First-principles data

rev-vdW-DF2 predicts that the Hf_{Ta} defect in TiTaCo2Al4 (#99) (1 in 4) has an average DOS within approximately ±0.4 eV of the Fermi level of 0.704 states/eV per atom.
PET-OMat-S (machine-learned potential) gives K2Na2SeTe (#99) a mean atomic volume of 32.8 Å³ per atom.